Task: estimate the r2SCAN result for Ba5Ca2Ta3O15 (I4/m).
Answer: nearest neighbours (Ta–O) 1.91 Å, nearest neighbours (Ca–O) 2.26 Å and nearest neighbours (Ba–O) 2.79 Å

Task: estimate the r2SCAN+U shifted to the HSE06 gap result for SrMnTi(PO₄)₃ (Cc, monoclinic).
Answer: refractive index at 589 nm (at 7° from a) 1.81, refractive index at 589 nm (along b) 1.85 and refractive index at 589 nm (nearly perpendicular to the ab plane) 1.87

Task: estimate the r2SCAN result for Ta₃Sn intermetallic (P4/mmm, tetragonal).
Answer: shear modulus 51.2 GPa, Young's modulus 141 GPa, Poisson ratio 0.38, density 14.8 g/cm³, hydrostatic bulk modulus 188 GPa and universal anisotropy index 6.3

Q: What does r2SCAN give for Y₇Ge₃N₂ (Cmmm, orthorhombic)?
A: The mean interband ε2 from 800 to 2500 nm is 22.

Task: estimate the r2SCAN result for SrScZrPt₂ intermetallic (I4̄m2, tetragonal).
Answer: shear modulus 27.7 GPa, Young's modulus 75.9 GPa, Poisson ratio 0.37, density 8.66 g/cm³, hydrostatic bulk modulus 95.0 GPa and universal anisotropy index 0.33

Task: estimate the r2SCAN+rVV10 result for Eu₂CuTe₄ (europium copper telluride) (P4̄m2, tetragonal).
Answer: volume 27.9 Å³/atom

Q: What does r2SCAN give for CaTiIr₂ intermetallic (P4/mmm, tetragonal)?
A: The interband ε2 (3 eV) is 17 and the interband ε2 (5 eV) is 11.

Task: estimate the r2SCAN+U result for Ba₂TiO₃F (P4/nmm, tetragonal).
Answer: mean spins with what they induce (Ti) 1 μB

Task: estimate the r2SCAN+U result for Sr₃LaFe₂O₈ (strontium lanthanum iron oxide) (Amm2, orthorhombic).
Answer: distance to the next valence band of its spin 0.71 eV

Q: What does r2SCAN give for Ca₃RhIn₃Ge₂ (calcium rhodium indium germanide) (P6̄2m, hexagonal) (remark: metallic, and in good metals electrons carry most of the heat)?
A: The bulk over shear modulus is 1.67, the longitudinal sound speed is 4.50 km/s, the transverse sound speed is 2.60 km/s, the mean sound speed is 2.89 km/s, the Debye temperature is 303 K and the minimum lattice thermal conductivity is 0.67 W/(m K).

Q: What does HSE06 give for BeGa₂S₄ (beryllium gallium sulfide) (I4̄, tetragonal)?
A: The computed least direct gap is 3.88 eV and the computed band gap with spin-orbit coupling is 3.86 eV.

Task: estimate the r2SCAN result for Y₄Mg₃Co intermetallic (P4/mmm, tetragonal).
Answer: mean Bader charge (Y) 1.08 e, mean Bader charge (Mg) -0.75 e and mean Bader charge (Co) -2.06 e